{"formula": "CH2C(O)CHCCCH(ads) → CH2C(O)CHCC(ads) + CH(ads) on Rh(100)", "xc": "RPBE//rev-vdW-DF2", "remark": "not checked against measurements", "energy change of the surface reaction, each species adsorbed on its own [eV]": -0.62}
{"formula": "SrTiO3 with an amorphous structure", "case": "reaction Ti-O + H2 → Ti-H + H-O of one molecule with one Ti-O bond, average of 3 typical bonds", "xc": "PBE0-D3(BJ) on r²SCAN+rVV10 geometries", "remark": "the same calculation in r2SCAN+rVV10 missed its lab check on reaction energies; a learned potential made the glass; the search is unsure in glasses with a metal; reducing the cations instead may be far more favourable; at some sites the attacked bond doesn't fully break", "reaction energy relative to the gas-phase molecule and the pristine glass (negative = exothermic) [eV]": 0.96}
{"formula": "AlH(CH3)2* → Al(CH3)2* + H* on Al/Sc-terminated Al3Sc(111) with 3.0 Cp/nm² preadsorbed", "case": "slab cell with a surface area of 2.03 nm²", "xc": "optB88-vdW//rev-vdW-DF2", "remark": "this method puts whole depositions too far uphill; the surface itself rearranges; may include a further rebuilding of the surface", "energy change of the surface reaction, each species adsorbed on its own [eV]": -0.16}
{"formula": "reaction SiH3CH3* → SiH2CH3* + H* on Si-terminated CoSi2(111) precovered with 2.7 Me-amd per nm²", "case": "1.49 nm² cell, Me-amd: N,N'-dimethylacetamidinate", "xc": "RPBE//rev-vdW-DF2", "remark": "not checked against measurements; the layer rearranges into a lower form than its reference; an adsorbed state may be short-lived; the layer has a lower arrangement that the search missed", "energy change of the surface reaction, each species adsorbed on its own [eV]": -0.33}
{"formula": "reaction Cu(CF3C(O)CC(CF3)O)(hfac)* → Cu(hfac)* + CF3C(O)CC(CF3)O* on Al/Cu-terminated η2-CuAl(001) (axes b < c < a)", "case": "hfac: hexafluoroacetylacetonate", "xc": "rev-vdW-DF2", "remark": "this method puts whole depositions too far uphill", "energy change of the surface reaction, each species adsorbed on its own [eV]": -0.63}
{"formula": "elementary step Si3H8* + F* → SiH3SiH2SiH2* + HF* on HfSi(210) with Si termination (b < c < a setting)", "xc": "r²SCAN+rVV10//rev-vdW-DF2", "remark": "not checked against measurements; an adsorbate has partly split", "energy change of the surface reaction, each species adsorbed on its own [eV]": 1.08}
{"formula": "five-coordinate site of GaF3(01-12)", "case": "ligand transfer F* + NbCl5 → Cl* + NbFCl4, which hands Cl to a top Ga atom (originally bonded to 5 F), 2.01 nm² slab cell", "xc": "ωB97M-V//r²SCAN+rVV10", "remark": "not checked against measurements; the ligand ends on another atom", "reaction energy from the most strongly bound state found to the separated products [eV]": 1.89}
{"formula": "reaction HfH(cyclo[CCHCHCHCH])* → HfH* + cyclo[CCHCHCHCH]* on Hf/N-terminated HfN(100)", "xc": "r²SCAN+rVV10//rev-vdW-DF2", "remark": "this method puts whole depositions too far uphill", "energy change of the surface reaction, each species adsorbed on its own [eV]": 1.73}
{"formula": "CH3CH2I* dissociation to C2H5* + I* on Br/Mo(110) with 5.3 Br atoms/nm²", "case": "slab cell with a surface area of 1.12 nm²", "xc": "optB88-vdW//rev-vdW-DF2", "remark": "not checked against measurements; the layer rearranges into a higher form than its reference, and a lower one may exist", "energy change of the surface reaction, each species adsorbed on its own [eV]": -1.20}
{"formula": "*CH4 → *CH3 + *H over Ir(100)", "xc": "r²SCAN+rVV10//rev-vdW-DF2", "remark": "not checked against measurements", "energy change of the surface reaction, each species adsorbed on its own [eV]": -0.62}
{"formula": "GeSe2 with an amorphous structure", "case": "reaction Ge-Se + HBr → Ge-Br + H-Se of one molecule with one Ge-Se bond, lowest of all such bonds tested", "xc": "rev-vdW-DF2 on r²SCAN+rVV10 geometries", "remark": "the same calculation in r2SCAN+rVV10 missed its lab check on reaction energies; a learned potential made the glass", "reaction energy relative to the gas-phase molecule and the pristine glass (negative = exothermic) [eV]": -0.20}
{"formula": "cleavage of ZrI3* into ZrI2* + I* on a D0₂₃ ZrAl3(110) slab terminated by Al", "xc": "rev-vdW-DF2", "remark": "this method puts whole depositions too far uphill", "energy change of the surface reaction, each species adsorbed on its own [eV]": -0.31}
{"formula": "bond scission of adsorbed Al(CH3)F that gives AlF* and CH3* on the Al-terminated (10-11) surface of Ni2Al3", "xc": "rev-vdW-DF2", "remark": "this method puts whole depositions too far uphill", "energy change of the surface reaction, each species adsorbed on its own [eV]": -0.28}
{"formula": "dimerized silicon (100)-(2×1) whose dimers each carry one hydrogen atom and one OH group, the latter always on the same side of the row", "case": "reaction O-H* + O-Sn(NMe2)3* → (O)2Sn(NMe2)2* + HNMe2 (later ligand exchange; following O-H* + Sn(NMe2)4 → O-Sn(NMe2)3* + HNMe2; the grafted Sn is bonded to one O of the surface), A_cell = 1.18 nm²", "xc": "HSE06-D3(BJ)//r²SCAN+rVV10", "remark": "not checked against measurements; may be largely strain", "reaction energy to the separated products [eV]": 0.35, "energy change to the adsorbed products, before desorption [eV]": -0.14, "gaseous product desorption energy [eV]": 0.50}
{"formula": "a-Si:H with 10 at.% H (H12Si108 model)", "case": "reaction Si-H + HCl → Si-Cl + H2 of one molecule with one Si-H bond, one 1.49 Å Si–H bond picked for a low transition state, attacked Si bonded to H at 1.49 Å and Si at 2.34, 2.36 and 2.37 Å, leaving H bonded to 1 Si", "xc": "r²SCAN+rVV10", "remark": "this method missed its lab check on reaction energies; a learned potential made the glass; some cells of the glass have a lower form", "reaction energy ΔE (from the isolated molecule and bare glass, byproduct released as gas, negative if favorable) [eV]": 0.05}
{"formula": "SiBr3CH3* → SiBr3* + CH3* on the Mo/Si-terminated tetragonal MoSi2(110) surface", "xc": "r²SCAN+rVV10//rev-vdW-DF2", "remark": "not checked against measurements", "energy change of the surface reaction, each species adsorbed on its own [eV]": 0.54}
{"formula": "the reaction Al(acac)(CH3)2* → Al(CH3)2* + acac* on Ru(10-11)", "case": "acac: acetylacetonate", "xc": "optB88-vdW//rev-vdW-DF2", "remark": "this method puts whole depositions too far uphill", "energy change of the surface reaction, each species adsorbed on its own [eV]": 0.69}
{"formula": "reaction NiH(tmeda)Cl* → Ni(tmeda)Cl* + H* on Ni(111)", "case": "tmeda: tetramethylethylenediamine", "xc": "rev-vdW-DF2", "remark": "this method puts whole depositions too far uphill", "energy change of the surface reaction, each species adsorbed on its own [eV]": 0.06}
{"formula": "otherwise hydrogen-covered GaN(000-1) surface", "case": "reaction SiH3* + H* → SiH4(g) (recombinative desorption) at two neighbouring top atoms (N-SiH3 and N-H), fractional H surface coverage 0.75, slab supercell with 1.05 nm² surface area per side", "xc": "rev-vdW-DF2//r²SCAN+rVV10", "remark": "not checked against measurements", "reaction energy to the separated products [eV]": 5.19}
{"formula": "ZnF2(110) carrying one additional ZnF2 formula unit", "case": "ligand transfer F* + AlCl(CH3)2 → CH3* + AlFCl(CH3), which hands CH3 to the added Zn atom (originally bonded to 5 F), 1.65 nm² slab cell", "xc": "rev-vdW-DF2//r²SCAN+rVV10", "remark": "not checked against measurements; a surface atom is also pulled from its site", "reaction energy from the most strongly bound state found to the separated products [eV]": 2.26}
{"formula": "Si(110) with all other surface sites terminated by H", "case": "reaction SnH3* + H* → SnH2* + H2(g) (elimination from an adsorbed fragment; the group's H leaves with the other site's H) at two bonded surface atoms (Ge-SnH3 and Ge-H), A_cell = 1.25 nm²", "xc": "HSE06-D3(BJ)//r²SCAN+rVV10", "remark": "not checked against measurements; the path's product lies well above the lowest", "reaction energy to the separated products [eV]": 1.48, "energy change to the adsorbed products, before desorption [eV]": 1.36, "gaseous product desorption energy [eV]": 0.12}
{"formula": "CH2NH* dissociation into CH2* and NH* on the Si/Ti-terminated Ti5Si3(0001) surface", "xc": "r²SCAN+rVV10//rev-vdW-DF2", "remark": "not checked against measurements; run without spin, with rev-vdW-DF2's change with spin added; the program warned about an electronic state", "energy change of the surface reaction, each species adsorbed on its own [eV]": -1.79}
{"formula": "*SiCl3N(CH3)2 decomposition to *N(CH3)2 + *SiCl3 over the Ni/Si-terminated (010) facet of NiSi (lattice constants b < a < c)", "xc": "rev-vdW-DF2", "remark": "not checked against measurements", "energy change of the surface reaction, each species adsorbed on its own [eV]": -1.03}
{"formula": "OH-terminated α-cristobalite SiO2(101) with 4.9 OH nm⁻² as single silanols", "case": "reaction O-AlMe(OiPr)* + OH → O-AlMe(OCMe2)* + H2O (hydrogen abstraction by a radical; following O-H* + AlMe2(OiPr) → O-AlMe(OiPr)* + CH4; the grafted Al is bonded to one O and one OH of the surface), A_cell = 1.63 nm²", "xc": "rev-vdW-DF2//r²SCAN+rVV10", "remark": "not checked against measurements", "reaction energy with reactants and products at infinite separation [eV]": -1.23, "reaction energy from isolated reactants to adsorbed products (before desorption) [eV]": -1.88, "gaseous product desorption energy [eV]": 0.65}
{"formula": "reaction Ru(EtCp)* → Ru(cyclo[C(CH2CH2)CHCHCHCH])* + H* on Al/Ru-terminated RuAl(110)", "xc": "rev-vdW-DF2", "remark": "this method puts whole depositions too far uphill", "energy change of the surface reaction, each species adsorbed on its own [eV]": 0.04}
{"formula": "a-Si3N4 with 4.3 NH2/nm² and 4.3 NH/nm²", "case": "etch step (*N)Si(OH)3 + H2O(g) + H2O(g) → *NH + H2O(g) + Si(OH)4(g) (H2O breaking the last Si-N back bond, with a second H2O as the proton's relay; once the site has reacted with 2 H2O), reacting Si initially has nearest neighbors O at 1.63, 1.64 and 1.64 Å and N at 1.71 Å and loses its bond to the one at 1.71 Å, 1.16 nm² cell", "xc": "r²SCAN+rVV10", "remark": "not checked against measurements; its edge-sharing tetrahedra may be unusually reactive; one patch of a glass that a learned potential made; one site of one small amorphous model; the surface is metastable, as it has a lower form", "ΔE_rxn with reactants and products at infinite separation [eV]": 0.51, "reaction energy from separated reactants to adsorbed products [eV]": -1.29, "energy cost of releasing both volatile products from the surface into the gas phase [eV]": 1.80}
{"formula": "amorphous Si2N2O", "case": "reaction Si-O + CH3OH → Si-OCH3 + H-O of one molecule with one Si-O bond, at one 1.63 Å bond picked for a low transition state and for a low product, with the attacked Si bonded to 3 O and 1 N, and the leaving O to 2 Si at an angle of 120° to the bond", "xc": "r²SCAN+rVV10", "remark": "this method missed its lab check on reaction energies; a learned potential made the glass; the attacked bond doesn't fully break", "reaction energy relative to the gas-phase molecule and the pristine glass (negative = exothermic) [eV]": -0.69}
{"formula": "otherwise hydrogen-covered AlN(0001) surface", "case": "reaction SiH3* + H* → SiH4(g) (recombinative desorption) at two neighbouring top atoms (Al-SiH3 and Al-H), fractional H surface coverage 0.75, slab supercell with 1.00 nm² surface area per side", "xc": "HSE06-D3(BJ)//r²SCAN+rVV10", "remark": "not checked against measurements", "reaction energy to the separated products [eV]": 3.37}
{"formula": "the reaction SiH2Cl2* → SiH2Cl* + Cl* on Si-terminated TaSi2(10-12) precovered with 7.9 Br per nm²", "case": "1.53 nm² cell", "xc": "optB88-vdW//rev-vdW-DF2", "remark": "not checked against measurements; the surface itself rearranges; an adsorbed state may be short-lived; it may split as it lands; the layer rearranges into a lower form than its reference; the layer rearranges into a higher form than its reference, and a lower one may exist; the layer has a lower arrangement that the search missed; may include a further rebuilding of the surface", "energy change of the surface reaction, each species adsorbed on its own [eV]": 0.82}
{"formula": "bare GaP(110)", "case": "etch step (*F)(*PF)GaF2 → the surface without it + GaF3(g) (GaF3 leaving; once the site has reacted with 3 F2), 1.25 nm² cell", "xc": "ωB97M-V//r²SCAN+rVV10", "remark": "not checked against measurements; it's only for a move to another site", "ΔE_rxn before desorption of the products [eV]": -0.04}
{"formula": "Ge(100)-(2×1):H with one H per dimer atom", "case": "etch step H(g) → H (on the site's neighbour Ge), with the surface's Ge-Ge parted (the first reaction of H• near the Ge-Ge back bond of (*Ge)2GeH2; once the site has reacted with 1 H2), A_cell = 1.28 nm²", "xc": "HSE06-D3(BJ)//r²SCAN+rVV10 with a ωB97M-V cluster correction", "remark": "not checked against measurements", "product energy relative to the separated reactants [eV]": -0.89}
{"formula": "the reaction Mo(NH)I* → Mo(HI)N* on Mo/N-terminated β-Mo2N(001)", "xc": "optB88-vdW//rev-vdW-DF2", "remark": "this method puts whole depositions too far uphill; the program warned about an electronic state", "energy change of the surface reaction, each species adsorbed on its own [eV]": 2.19}